Computed values

compound  case  method  remark  out-of-plane polar off-centering of cations relative to anions in cation plane 2 [Å]  out-of-plane polar off-centering of cations relative to anions in cation plane 3 [Å]  out-of-plane polar off-centering of cations relative to anions in cation plane 4 [Å]  out-of-plane polar off-centering of cations relative to anions in cation plane 5 [Å]  out-of-plane polar off-centering of cations relative to anions in cation plane 6 [Å]  out-of-plane polar off-centering of cations relative to anions in cation plane 7 [Å]
a shorted capacitor of polar (Pca21) Hf0.5Zr0.5O2 (001) between Mo(110) electrodes  8 cation planes thick, ordered alloy, bcc Mo strained to fit the film, abrupt single-domain model, polarization counted from cubic fluorite, polarized from bottom to top, with one added H atom between cation planes 1 and 2 from the bottom, one per 79 Å², neutral cell, planes counted from the interface that the polarization points away from  r2SCAN+rVV10  not checked against measurements  0.29  0.29  0.30  0.30  0.30  0.29
(001)-oriented polar orthorhombic HfO2 (space group Pca2_1) between short-circuited (110)-oriented molybdenum electrodes  8 cation planes thick, bcc Mo strained to fit the film, abrupt single-domain model, polarization counted from cubic fluorite, with 1/2 O removed and 1/2 N added for each outermost cation at its top interface, polarized toward the top interface, planes counted from the interface that the polarization points away from  r2SCAN+rVV10  not checked against measurements  0.26  0.27  0.27  0.28  0.28  0.28